Simulation summary

* (0001) trigonal Mo3AlGa3Mn2BeMgO16 surface in P3m1: r2SCAN meta-GGA (remark: may be polar) E_surf 1.23 J m-2
* (210) cubic AlIrFeTi surface in F-43m, NM calculation: r2SCAN meta-GGA E_surf 3.22 J m-2
* (316) tetragonal AlIn2AuPd2Ti3Li2 surface in I-4m2: r2SCAN meta-GGA (remark: may be polar) E_surf 1.64 J m-2
* MgNi(BO3)2 in R-3, (10-14) surface, no spin: r²SCAN+U E_surf 1.09 J m-2
* (10-11) hexagonal V4N5 surface in P63/mmc: GGA-PBEsol E_surf 2.96 J m-2
* (10-11) rhombohedral SnTiCl6 surface in R3: r²SCAN+rVV10 E_surf 0.19 J m-2
* ZnAs2Cl2 in R-3m, (0001) surface: r²SCAN+rVV10 E_surf 0.12 J m-2
* AlGe2As in Pmm2, (150) surface: r2SCAN meta-GGA E_surf 1.19 J m-2
* (031) orthorhombic Sn3SeS2 surface in Pnma: r²SCAN+rVV10 E_surf 0.39 J m-2
* (101) orthorhombic In3Li2Ge3 surface in Imm2: r2SCAN meta-GGA E_surf 0.65 J m-2
* CsTaS3 in P63/mmc, (11-21) surface: r²SCAN+rVV10 (remark: perhaps lowered by a distortion) E_surf 0.26 J m-2
* (111) cubic Cs2Si2Te5 surface in P213: r²SCAN+rVV10 (remark: may be polar) E_surf 0.25 J m-2
* (132) orthorhombic Cu3Rb2Se3 surface in Cmcm: r²SCAN+rVV10 E_surf 0.29 J m-2
* ScHf in P4/nmm, (001) surface: r²SCAN+D4 E_surf 1.17 J m-2
* (001) tetragonal Pb3Ag surface in P4/mmm: r²SCAN+rVV10 E_surf 0.57 J m-2
* (001) monoclinic NiHf3Ge3 surface in C2/m, NM calculation: r2SCAN meta-GGA E_surf 1.53 J m-2
* Cu2Ta4O11 in C2, (100) surface: r²SCAN+U E_surf 1.16 J m-2
* (010) monoclinic SnRb2Te4 surface in C2/m: r²SCAN+rVV10 E_surf 0.17 J m-2
* (111) cubic NiRe3 surface in Pm-3m, NM calculation: GGA-PBEsol E_surf 2.82 J m-2
* (121) tetragonal AuMgAgSiTe4 surface in I-4: r²SCAN+rVV10 (remark: may be polar) E_surf 0.40 J m-2
* (30-31) hexagonal Cu4Hf3Si2 surface in P-62m: r2SCAN meta-GGA E_surf 2.25 J m-2
* (10-1) triclinic Mo4TiCdCs2O16 surface in P-1: r2SCAN meta-GGA (remark: perhaps lowered by a distortion) E_surf 0.31 J m-2
* (010) monoclinic Be24Mg6Se25S5 surface in Pm: r²SCAN+rVV10 E_surf 0.76 J m-2
* (111) orthorhombic InLaSb2 surface in Pnma: r2SCAN meta-GGA E_surf 0.63 J m-2